Computed values

HSE06@PBE gives cubic KBH4 (F-43m) (ε_[110] = +1%, uniaxial) a computed minimum direct band gap of 7.676 eV.

In experiments on AlSb (cubic, F-43m), the density is 4.26 g/cm³ (298 K). DFT (r2SCAN) gives tetragonal AlSb (I-4m2) a mass density of 5.311 g/cm3, a mean NN distance of 2.822 angstrom, a lattice constant a of 5.416 angstrom, a unit cell dimension c of 3.171 angstrom and a minimum Al–neighbor distance d_min of 2.822 angstrom.

PET-OMat-S (machine-learned potential) predicts that monoclinic Si4GeCSn2 (Pm) has an average volume per atom of 21 Å3/atom.

Measurements on CaTiO3 (perovskite, Pnma) find a formation enthalpy of -1660.8 kJ/mol (298 K). DFT (r2SCAN) predicts that rhombohedral CaTiO3 (R3m) has a formation enthalpy of -3.4 eV/atom.

DFT (PBE) predicts that an ultrathin sheet of VTe2 has a net magnetization of 0.3 μB per atom.

DFT (PBEsol) predicts that tetragonal LaFe2P2 (I4/mmm) has a DOS near EF (about ±0.2 eV) of 0.695 states/eV per atom, a Drude plasma energy ħω_p averaged over directions of 4.062 eV, a basal-plane Drude plasma energy ħω_p of 3.566 eV, a Drude plasma energy ħω_p along the c axis of 4.906 eV, an orientationally averaged ρλ figure of merit of 11.22 10⁻¹⁶ Ω m² and a ρλ figure of merit for basal-plane transport of 14.30 10⁻¹⁶ Ω m².

MS2 gives rhombohedral CdSn3S4 (R-3m) (ε_[0001] = +1.5%, uniaxial) a computed minimum direct band gap of 0.177 eV.

Experimentally, AlP (F-43m) has a Debye temperature of 687 K (300 K). GFN1-xTB (tight binding) predicts that B8 AlP has a Debye temperature from elastic constants of 368.6 K.

optB88-vdW gives cubic HfZn (Pm-3m) a G_VRH of 45.25 GPa, a VRH Young's modulus of 120.0 GPa, an elastic stiffness constant C11 of 142.8 GPa, an elastic stiffness constant C12 of 100.6 GPa, an elastic stiffness constant C44 of 75.00 GPa and a Poisson's ratio (Hill) of 0.326.

CHGNet 0.3.0 (machine-learned potential) gives cubic TiPtAl2 (Fm-3m) an average volume per atom of 15 Å3/atom.

SCAN gives an ultrathin sheet of In6Se5S a computed VBM–CBM gap of 1.9 eV.

r2SCAN+rVV10 gives Mn2AsBr (R3m) a net magnetization of 0.0 μB per atom.